We ran r2SCAN on an interstitial C atom (C_i) in cubic PtAl (space group P213) (remark: not checked against measurements; may not be converged with the cell's size) and found that its formation energy relative to that of C's most stable site (extreme Pt-rich limit, where a native defect costs no energy) is 0.34 eV, its formation energy relative to that of C's most stable site (extreme Al-rich limit, where a native defect costs no energy) is 0.38 eV and its formation energy relative to that of C's most stable site (chemical potentials midway between their two extremes) is 0.00 eV.
When interstitial C in RuSi (space group Pm-3m) is calculated with r2SCAN (remark: not checked against measurements), the formation energy relative to that of C's most stable site (extreme Ru-rich limit, where a native defect costs no energy) is 0.83 eV, the formation energy relative to that of C's most stable site (extreme Si-rich limit, where a native defect costs no energy) is 1.02 eV and the formation energy relative to that of C's most stable site (chemical potentials midway between their two extremes) is 0.65 eV.